Simulation summary

## clean Mo(110) vs. amorphous SiO2 with 4.1 OH/nm², initial uptake of MoCl5 after the inhibitor butanal (100 Pa; a full layer wherever it stays), precursor pressure at the surface 10 Pa
transition-state theory on rev-vdW-DF2//r2SCAN+rVV10 (no better than guessing on published processes) results
remark: this method missed its lab check on sticking probabilities; first steps on ideal surfaces, not a film's selectivity; one patch of a glass that a learned potential made; the slab has a lower form; this approach missed its lab check on selectivity; uptake on Mo(110) is rough; uptake on SiO2 may be too low
log10 of the uptake rate ratio of Mo(110) to SiO2 at 250 °C: -4.5